DFT results

With r2SCAN+rVV10, we obtain for monoclinic CsP$_2$S$_6$Sb (space group P2$_1$, No. 4) a computed band gap of 2.5 eV. Calculations on tetragonal BaCdN$_{12}$ (space group I$\bar{4}$2m, No. 121) with r²SCAN yield a formation energy of 0.1 eV/atom. With r²SCAN, we obtain for Mg3TeS2 (space group Pnma) a density of 2.72 g/cm³, an energy above competing phases of 53 meV/atom and a cohesive energy of 3.64 eV/atom. Calculations on MgMnS2 (space group R-3m) with r²SCAN yield a volume of 18 Å³/atom.